Calculated properties

With r2SCAN meta-GGA, we obtain for an O atom (bonded to 2 Ga and 1 Zn; 3.89 Å from the defect) at interstitial H (charge -1; as a hydroxyl; nearest metals Zn at 2.3 Å, Zn at 2.6 Å, In at 2.9 Å, In at 3.0 Å and In at 3.3 Å) in a-InGaZnO4 at a low density of 5.24 g/cm³ (remark: not checked against measurements; a learned potential made the glass; metals trap two of the electrons, and in HSE06 such forms are almost never as stable as charge +1; without the cell's charged background, about 0.2 eV higher per unit of positive charge; with the core hole its sign may differ) an O 1s binding energy shift without final-state effects, relative to the O average in the defect-free film of 0.44 eV and an initial-state O 1s core-level shift (CLS) from the same atom's binding energy in the pristine structure of 0.22 eV.